TiN(100) (clean surface), surface Ti atom (bonded to 5 N, and to S of the adsorbate; 0.1 Å below the adsorbate-free surface's top heavy atom) beside intact adsorbed BuSH, adsorbed at an areal density of 0.86/nm²
functional: r²SCAN ΔSCF on r²SCAN+rVV10 geometries
remark: its lab check passed, but had no case like this
core-level Ti 2p3/2 binding-energy shift (relative to the substrate's own line): 0.08 eV
initial-state part of the Ti 2p3/2 shift (relative to the substrate's own line): 0.16 eV
final-state (screening) part of the Ti 2p3/2 shift (relative to the substrate's own line): -0.08 eV

hydroxylated anatase TiO2(001) surface (4.7 terminal OH/nm²), surface Ti atom (bonded to 5 O, and to S of the adsorbate; 1.6 Å below the adsorbate-free surface's top heavy atom) beside intact adsorbed EtSH, adsorbed at an areal density of 0.78/nm²
functional: PBEsol ΔSCF on r²SCAN+rVV10 geometries
remark: its lab check passed, but had no case like this; the real surface's full reconstruction is left out; less sure for a transition metal in a compound
core-level Ti 2p3/2 binding-energy shift (relative to the substrate's own line): -0.17 eV

clean (001) face of TiSi2 in the C54 structure, surface Ti atom (bonded to 2 H and 8 Si, and to C of the adsorbate; level with the adsorbate-free surface's top heavy atom) beside reacted Sn(NMe2)4 (split into C2H6NSn (on Si and Ti), 2 × C2H6N (on Ti) and C2H6N (on Si)), adsorbed at an areal density of 0.64/nm²
functional: RPBE ΔSCF on r²SCAN+rVV10 geometries
remark: its lab check passed, but had no case like this; the thin slab distorts; the surface is metastable, as it has a lower form; other products may be lower
core-level Ti 2p3/2 binding-energy shift (relative to the substrate's own line): 0.46 eV

NiAl(110) (clean surface), Ti atom (in I3Ti; bonded to 3 I, and to Ni of the surface) of reacted TiI4 (split into I3Ti (on Ni) and I (on Al and Ni)), adsorbed at an areal density of 1.08/nm²
functional: RPBE ΔSCF on r²SCAN+rVV10 geometries
remark: not checked against measurements; other products may be lower; less sure for a transition metal in a compound
core-level Ti 2p3/2 binding-energy shift (relative to Ti bonded to 4 I in gaseous titanium tetraiodide, after adding the adsorbate-free surface's work function): -3.34 eV

hydroxyl-covered (0001) face of alpha-Al2O3 bearing 15.3 bridged OH groups per square nanometre, Ti atom (bonded to 4 Cl, and to 3 O of the surface) of intact adsorbed TiCl4, adsorbed at an areal density of 0.73/nm²
functional: HSE06 ΔSCF on r²SCAN+rVV10 geometries
remark: not checked against measurements; less sure, as electrons probably drifted into a level that the hole pulls down; less sure for a transition metal in a compound
core-level Ti 2p3/2 binding-energy shift (relative to Ti bonded to 4 Cl in gaseous TiCl4): -2.77 eV

clean (100) surface of silicon with p(2×2) ordering of buckled dimers, Ti atom (in I3Ti; bonded to 3 I, and to 3 Si of the surface) of reacted TiI4 (split into I3Ti (on Si) and I (on Si)), adsorbed at an areal density of 0.85/nm²
functional: HSE06 ΔSCF on r²SCAN+rVV10 geometries
remark: not checked against measurements; other products may be lower; less sure, as electrons probably drifted into a level that the hole pulls down; less sure for a transition metal in a compound
core-level Ti 2p3/2 binding-energy shift (relative to Ti bonded to 4 I in gaseous titanium tetraiodide): -3.19 eV